First-principles data

When NiCo2Se4 (Fd-3m) is calculated with r²SCAN, the electronic DOS at the Fermi energy is 0.37 per eV per atom.
We ran r²SCAN on La2Mg16Zn (R3m) and found that its electronic DOS at the Fermi energy is 0.40 per eV per atom.